Computed values

We ran r2SCAN+rVV10 on La2SiP [Cmcm] and found that its resistivity times mean free path along worst axis is 66.6 ×10⁻¹⁶ Ω m².

When monoclinic YbHf(PO4)2 [C2/m] is calculated with r²SCAN, the energy above hull is 70 meV/atom, the cohesive energy is 6.17 eV/atom, the density is 5.73 g/cm³ and the formation energy with spin-orbit coupling is -3.003 eV/atom.